DFT results

Compound, Symmetry, Case, Functional, Remark, Result
NbW2, "P-3m1, trigonal", -, r2SCAN meta-GGA, -, lattice constant a 4.529 Å; lattice constant c 5.561 Å
Zr4Zn3Al, P4/mmm, "(110) surface, 10.8 Å film", DFT-LDA, -, density of states within about 0.2 eV of the Fermi level 1.039 states/eV per atom
YZnPS, "R-3m, rhombohedral", -, rVV10, -, elastic constant C13 25.39 GPa; elastic constant C33 45.08 GPa; elastic constant C44 14.30 GPa; Poisson's ratio (Hill average) 0.282
Nb3S4, P63/m, "B substituting for S (6-fold site), 1 in 16", r2SCAN meta-GGA, -, density of states within about 0.4 eV of the Fermi level 0.400 states/eV per atom
La2RhPdGe4, "Amm2, orthorhombic", -, r2SCAN meta-GGA, -, density of states within about 0.2 eV of the Fermi level 0.466 states/eV per atom
Y3Sc3IrTe2, "P31m, trigonal", -, r2SCAN meta-GGA, -, lattice constant a 7.985 Å; lattice constant c 4.002 Å
In6GaAs6Sb, "P1, triclinic", "As_{i}^{×}, 28-atom cell, from the pure elements", r2SCAN meta-GGA, doubtful, formation energy 2.59 eV
ordered Hf0.5Zr0.5Ag, "P4mm, tetragonal", "Nb_{Zr}, 25% Nb", OFR2, -, density of states within about 0.4 eV of the Fermi level 0.541 states/eV per atom
Mg3HfTi2N6, "C2/m, monoclinic", "(010) facet, 4.6 Å film", optB88-vdW, doubtful: the gap is so narrow that the bands may be crossed or inverted, theoretical band gap 0.11 eV
Y4N2STe2, "C2/m, monoclinic", -, r2SCAN meta-GGA, -, onset of strong absorption (10 per μm) 2.764 eV; reflectance at 589 nm 24.16 %; refractive index at 589 nm 2.923; extinction coefficient at 589 nm 0.161; refractive index at 193 nm 2.031; extinction coefficient at 193 nm 1.868
KTaO3, "R-3, rhombohedral", "(11-20) facet, 10.9 Å film", HSE06 hybrid DFT, -, surface energy 0.51 J/m²
Ta5NbMo6, "Immm, orthorhombic", "(001) facet, 20.3 Å film", HSE12s, -, work function 4.72 eV
CsNa2TaSeS3, Cm, -, WC, doubtful: it includes the strain energy of another functional's geometry, energy of mixing from CsNa2TaS4 and CsNa2TaSe4 in the I-42m structure -1.488 meV/atom
Mg2CuInS4, "I-42m, tetragonal", "(100) facet, 11.2 Å film", HSEsol, -, electron affinity 3.49 eV
ordered Cd0.2Zn0.8S0.8Se0.2, "I-4m2, tetragonal", "P_{Se}, 1 in 5", optPBE-vdW, -, theoretical widest gap near the Fermi level 1.459 eV; theoretical gap between filled and empty levels 0.000 eV
CaIrO4, "P2_1/c, monoclinic", "(010) facet, 7.7 Å film", r²SCAN+D3(BJ)-ATM, -, ionization potential 5.21 eV
UBN, "Cmcm, orthorhombic", "(100) facet, 3.5 Å film", DFT (PBEsol), -, work function 3.21 eV
Ti2ZnN, "P6_3/mmc, hexagonal", "P_{N}, 1 in 8", DFT (PBEsol), -, density of states within about 0.4 eV of the Fermi level 0.572 states/eV per atom
Zr3Ni, "Cmcm, orthorhombic", "(100) facet, 8.0 Å film", DFT-LDA, -, density of states within about 0.2 eV of the Fermi level 1.190 states/eV per atom
ZrTaCo2Ni2, Imm2, -, PET-OMat-S (machine-learned potential), -, formation energy -0.28 eV per atom
Ba2CuZn, "R3m, rhombohedral", -, DFT (PBEsol), -, elastic constant C13 7.72 GPa; elastic constant C33 19.02 GPa; elastic constant C44 4.50 GPa; Poisson's ratio (Hill average) 0.320; longitudinal speed of sound in a polycrystal 2.258 km/s; transverse speed of sound in a polycrystal 1.162 km/s
Pt2PdCu3, "P4/mmm, tetragonal", -, r2SCAN meta-GGA, -, density of states within about 0.4 eV of the Fermi level 0.957 states/eV per atom
ScNbO4, "Cmcm, orthorhombic", -, HSE06 hybrid DFT, -, median energy of the optical transitions 9.814 eV
Ca2AuO2Br, "R-3m, rhombohedral", -, DFT (PBEsol), -, shear modulus (Hill average) 22.86 GPa; Young's modulus (Hill average) 61.13 GPa; elastic constant C11 99.13 GPa; elastic constant C12 50.74 GPa; elastic constant C13 37.33 GPa
La3CoBi, R-3m, "In substituting for Bi, 1 in 7", PET-OMat-S (machine-learned potential), -, substitution energy 0.89 eV
ordered Cd0.8Zn0.2S0.8Te0.2, "I-4m2, tetragonal", "(100) facet, 4.1 Å film", DFT (PBEsol), -, electron affinity 3.74 eV
Cs3IrF6, "C2/m, monoclinic", "O_{i}^{×}, 30-atom cell", HSE03, "doubtful: differences from other cells or methods may come from unequal k-meshes, smearings or other settings", largest spin moment on one atom 0.764 μB
Ga4AlN3P2, "C2, monoclinic", "(100) facet, 7.7 Å film", HSE06 hybrid DFT, "doubtful: the cells may differ in a second way, such as a distortion that only some of them made, so their differences needn't come from the stated change", electron affinity 4.49 eV
Li2MgCl4, "Cmmm, orthorhombic", "Ca_{Mg}, 1 in 4", r2SCAN meta-GGA, -, theoretical widest gap near the Fermi level 6.711 eV; theoretical gap between filled and empty levels 6.711 eV
YAu6Al, "C2/m, monoclinic", "Vac_{Al}^{×}, 32-atom cell", r2SCAN meta-GGA, -, density of states within about 0.4 eV of the Fermi level 0.329 states/eV per atom
NbVRh2In, "I4mm, tetragonal", -, HISS, -, volume 15.5 Å³ per atom
stannite Cu2CdSnS4, "I-42m, tetragonal", -, HISS, -, theoretical gap between filled and empty levels 1.480 eV